Simulation summary

[r2SCAN+U+rVV10] MnO2 (space group R-3m, #166): electron effective mass m* = 0.98 m_0
[r2SCAN+rVV10] Th2PbRb2Te6 (space group C2/m, #12): electron effective mass m* = 1.40 m_0
[r2SCAN+rVV10] H4OF2 (space group P21/c, #14): electron effective mass m* = 0.56 m_0
[r2SCAN+rVV10] C2H8Cl2MnN4O2 (space group Iba2, #45): electron effective mass m* = 34.00 m_0
[DFT (r2SCAN)] FrReF8 (space group P4/nmm): electron effective mass m* = 16.00 m_0
[DFT (r2SCAN)] Y3CmV4O16 (space group C222, #21): electron effective mass m* = 1.20 m_0
[r2SCAN+U+rVV10] In2MnLiBr5 (space group Cmc21, #36): electron effective mass m* = 0.58 m_0
[r2SCAN+U] brownmillerite-type GaMnSr2O5: electron effective mass m* = 0.60 m_0
[r2SCAN+rVV10] CdHgSe2 (space group Pmn21, #31): electron effective mass m* = 0.03 m_0
[r2SCAN+rVV10] Fr3Br2Cl (space group P-3m1, #164): electron effective mass m* = 0.35 m_0
[DFT (r2SCAN)] Mg3SeS2 (space group Immm, #71): electron effective mass m* = 0.34 m_0
[r2SCAN+rVV10] UCaTl2Se4 (space group P2/m, #10): electron effective mass m* = 1.60 m_0
[DFT (r2SCAN)] AcLuS3 (space group Cmcm, #63): electron effective mass m* = 0.49 m_0
[r2SCAN+rVV10] Cs3La2SmS6 (space group C2/m): electron effective mass m* = 0.56 m_0
[r2SCAN+U] VMgO2 (space group Fd-3m, #227): electron effective mass m* = 0.40 m_0
[r2SCAN+rVV10] C14H11Br2Cu2N5 (space group P-1): electron effective mass m* = 5.50 m_0
[DFT (r2SCAN)] InAsO4 (space group Cmcm, #63): electron effective mass m* = 0.31 m_0
[r2SCAN+rVV10] PdPb2Cl6 (space group P21/c, #14): electron effective mass m* = 5.00 m_0
[r2SCAN+rVV10] CuLaTeSe (space group P21/c, #14): electron effective mass m* = 0.41 m_0
[r2SCAN+rVV10] YAsO3 (space group R-3, #148): electron effective mass m* = 1.20 m_0
[DFT (r2SCAN)] LaCdPO (space group R-3m): electron effective mass m* = 0.69 m_0
[r2SCAN+rVV10] SrHI2 (space group C2/m, #12): electron effective mass m* = 0.74 m_0
[DFT (r2SCAN)] SnBiSbO6 (space group P312, #149): electron effective mass m* = 0.47 m_0
[DFT (r2SCAN)] CuBaPo2O7 (space group Ama2, #40): electron effective mass m* = 1.80 m_0
[r2SCAN+U] CoNaKO3 (space group C2/c, #15): electron effective mass m* = 2.40 m_0
[r2SCAN+U] PaFeKO5 (space group C2/c, #15): electron effective mass m* = 1.10 m_0
[DFT (r2SCAN)] ScLi2IO6 (space group R3, #146): electron effective mass m* = 1.10 m_0
[DFT (r2SCAN)] Cu2Sr2S3 (space group C2/m, #12): electron effective mass m* = 0.34 m_0
[DFT (r2SCAN)] MgAgP2O7 (space group C2, #5): electron effective mass m* = 9.20 m_0
[DFT (r2SCAN)] NaMnC3N3 (space group R-3, #148): electron effective mass m* = 1.70 m_0
[r2SCAN+rVV10] NH4AgMoSe4 (space group P1, #1): electron effective mass m* = 2.20 m_0
[DFT (r2SCAN)] CdAg2SiS4 (space group I-42m, #121): electron effective mass m* = 0.23 m_0